With r²SCAN+D3(BJ), we obtain for POFCl2 (space group P21/c) (at 6 GPa) a frequency of the lowest Γ-point optical mode (negative values denote imaginary frequencies) of 67.49 cm-1.
With revTPSS, we obtain for BaIn2 (space group Imma) (remark: doubtful: the average over energy may be far from the value at the Fermi level itself, and can even change the other way) an electronic DOS in a window of about ±0.4 eV centered on the Fermi energy of 0.346 states/eV per atom.
Calculations on HfZr2WN4 (space group Pmm2) with GGA-PBEsol yield an electronic DOS in a window of about ±0.2 eV centered on the Fermi energy of 0.363 states/eV per atom, a G_VRH of 164.4 GPa, a polycrystalline Young's modulus (Hill) of 416.3 GPa, a νH of 0.266, a longitudinal wave velocity of the polycrystalline aggregate of 6.782 km/s and a speed of sound (shear waves, polycrystal) of 3.829 km/s.
Calculations on magnesium tantalate (space group C2/m) with SevenNet-0 (machine-learned potential) (remark: without LO-TO splitting) yield a highest-frequency Γ mode without LO–TO splitting of 836 cm-1.